crystal  case  method  remark  quadrupole coupling C_Q of ¹¹⁵In [MHz]
amorphous InGaZnO4  In atom (bonded to 6 O; 3.98 Å from the defect) at an O vacancy holding one H (charge -1; as H on metal; the missing O was bonded to 3 In and 1 Ga; nearest metals Ga at 1.5 Å, Zn at 1.9 Å, Ga at 2.2 Å, Zn at 3.2 Å and Ga at 3.3 Å)  HSE06 on r2SCAN geometries  such values missed their lab check, which had only other elements; a learned potential made the glass; metals trap two of the electrons, and in HSE06 such forms are almost never as stable as charge +1; the sign means little, as η is near 1  151